| Compound | Symmetry | Case | Theory | Net magnetic moment [μB per atom] |
|---|---|---|---|---|
| cubic perovskite potassium manganese fluoride | - | - | LDA+U | 0.00 |
| CoNiAl | Cm | +1% biaxial strain in the (001) plane | PBE | 0.25 |